DFT results

We ran HSE06 on the (100) surface of gadolinium ditelluride (P4/nmm, #129) (thickness t = 11.0 Å) (remark: doubtful: it includes the strain energy of another functional's geometry) and found that its surface energy γ is 0.50 J/m^2.
We ran HSE06 on a neutral Nb vacancy ($\mathrm{V_{Nb}}$) (site 1 of 5) in Nb$_{14}$ZnSn (P4/mmm, #123) (32-atom supercell, elemental reference states) (remark: doubtful: it includes the strain energy of another functional's geometry) and found that its ΔE$_{f}$ is 2.09 eV.
We ran HSE06 on a slab cut parallel to the (100) plane of Ta$_{4}$N$_{5}$ (thickness ≈ 14 Å, C substituted for the outermost N) (remark: doubtful) and found that its work function Φ is 3.64 eV.
We ran HSE06 on a C dopant on a N site ($\mathrm{C_{N}}$) (site 2 of 6) in Zr$_{4}$TiNbN$_{6}$ (P3m1, #156) (1/24 substitution) (remark: doubtful: the cells may differ in a second way, such as a distortion that only some of them made, so their differences needn't come from the stated change) and found that its density of states N(E) averaged over approximately E$_{F}$ ± 0.4 eV is 0.296 states/eV per atom.